## Si₂N₂O (amorphous), reaction Si-N + CH3OH → Si-OCH3 + H-N of one molecule with one Si-N bond, attack at Si bearing 1 O and 3 N, one 1.75 Å bond chosen as representative, leaving N attached to 3 Si with its other bonds 87° and 134° from it
rev-vdW-DF2 on r2SCAN+rVV10 geometries results
remark: barely checked against measurements; a learned potential made the glass; other bonds change too; probably about 0.2 eV too low, to judge by coupled cluster on molecules; the attacked bond doesn't fully break
TS energy (relative to the isolated molecule and bare glass): 2.77 eV